Computed values

Sr₂Ni₃RuGe₄ (C222, No. 21) was studied in HSEsol, where its volume equals 17 Å³ per atom. MnFe₇ (I4/mmm, No. 139) was studied in r²SCAN (remark: doubtful), where its volume equals 12 Å³ per atom. Within r²SCAN, NdTeCl (P4/nmm, No. 129) is found to have a volume of 27 Å³ per atom. Within LDA+SOC, RhTeBr (P3m1, No. 156) is found to have a volume of 23 Å³ per atom. Within PBEsol, Sr₂RhGa (R3m, No. 160) is found to have a volume of 32 Å³ per atom. Within r²SCAN, Ta₆PdRhPt₄ (I4/mmm, No. 139) is found to have a volume of 16 Å³ per atom. FePd₄Pt₄ (C2/m, No. 12) was studied in MACE-MPA-0 (machine-learned potential), where its volume equals 15 Å³ per atom. Within r²SCAN, Mg₂GeS₂Te (Cm, No. 8) is found to have a volume of 21 Å³ per atom.